Computed values

Formula  Space group  Case  Theory  Remark  Isotropic ²⁹Si hyperfine coupling a [MHz]  Axial ²⁹Si hyperfine coupling b (A∥ = a + 2b) [MHz]
diamond cubic Si  Fd-3m  S on Si's site, charge +1, spin 1/2, about Td symmetry, nucleus: Si with 4 Si at 2.34 to 2.37 Å, 2.34 Å from the atom with the most spin, mean of 12 alike  r²SCAN on HSE06 geometries  the isotropic part lacks core polarization  6.50  0.29
sinoite (Si2N2O)  -  C-C pair (C_{N}–C_{N}), charge 0, spin 1, about C1 symmetry, nucleus: Si with 1 O at 1.63 Å, 2 N at 1.72 to 1.73 Å and 1 C at 1.80 Å, 3.55 Å from the atom with the most spin  DD-PBE0 on HSE06 geometries  the isotropic part lacks core polarization  19.9  -0.73
β-Si3N4  -  Mg-P pair (Mg_{Si}–P_{Si}), charge +1, spin 1, about C1 symmetry, nucleus: Si with 4 N at 1.71 to 1.74 Å, 1.74 Å from the atom with the most spin  r²SCAN on HSE06 geometries  the isotropic part lacks core polarization  13.8  0.15
3C-SiC  F-43m, no. 216  Au replacing Si (Au_{Si}), 3C polytype, charge -2, spin 1/2, about Cs symmetry, nucleus: Si with 4 C at 1.84 to 1.91 Å, 1.84 Å from the atom with the most spin, mean of 2 alike  DD-PBE0 on HSE06 geometries  the isotropic part lacks core polarization  15.2  -0.27
α-quartz SiO2  -  Zr-K pair (Zr_{Si}–K_{i}), charge 0, spin 1/2, about C1 symmetry, nucleus: Si with 4 O at 1.58 to 1.63 Å, 3.23 Å from the atom with the most spin  r²SCAN on HSE06 geometries  this charge is never the stable one; the isotropic part lacks core polarization  -6.61  -0.60
HfSiO4  I41/amd, no. 141  N-N pair (N_{O}–N_{O}), charge +1, spin 1/2, about C1 symmetry, nucleus: Si with 3 O at 1.60 to 1.61 Å and 1 N at 1.78 Å, 1.78 Å from the atom with the most spin  PBEsol on HSE06 geometries  a lower, rearranged state exists; the isotropic part lacks core polarization  17.3  -0.82
monoclinic ZrO2  -  Si-vacancy pair (Si_{Zr}–V_{O}), charge +1, spin 1/2, on the O site with 3 Zr at a mean 2.09 Å, about C1 symmetry, nucleus: Si with 4 O at 1.66 to 1.70 Å, part of the defect, 3.36 Å from the atom with the most spin  PBEsol on HSE06 geometries  this charge is never the stable one; the isotropic part lacks core polarization  -4.86  -0.34
BN  F-43m  Si on B's site, charge 0, spin 1/2, about C3v symmetry, nucleus: Si with 4 N at 1.68 to 1.69 Å, part of the defect and with the most spin  HSE06  this charge is never the stable one; the cell is far too small for this state; the isotropic part lacks core polarization  -7.74  -4.54